Computed values

r2SCAN gives migration of the K interstitial in zinc monoxide (path: the lowest for long-range travel within one plane, charge +1) (remark: not checked against measurements) a migration barrier E_m of 0.44 eV.
RPBE gives the Si vacancy on Nb/Si-terminated C40 NbSi2(11-20) (ideal cut, lowest-energy termination) (remark: the same calculation in r2SCAN missed its lab check on pure metals' adatoms; its lowest form is Si vacancy plus Si on Nb's site plus Nb on Si's site; this ideal face wouldn't be stable in equilibrium) a migration barrier parallel to [001] of 1.69 eV, a sum of formation and migration energies for diffusion along [001], stoichiometric composition at 300 °C of 2.91 eV and a saddle-point energy for migration along [001] relative to the path's lowest metastable state of 1.52 eV.